ZrMoIr2Si2 in Pmc21, #26, (010) surface, 21.7 Å thick film / r2SCAN+rVV10 / work function φ 3.95 eV
LaYNb2O8 in C2, #5 / LDA / hole effective mass m_h* harmonically averaged over directions 1.765 m_0
SnSi2Ge3 in P3m1, #156, (11-20) surface, 8.1 Å slab, dangling bonds saturated with H / r²SCAN / E_vac − E_VBM 4.67 eV
W4S5Se3 in P3m1 / GFN1-xTB (tight binding) / calculated largest gap near E_F 0.800 eV / calculated energy separation between the highest filled and lowest empty states 0.800 eV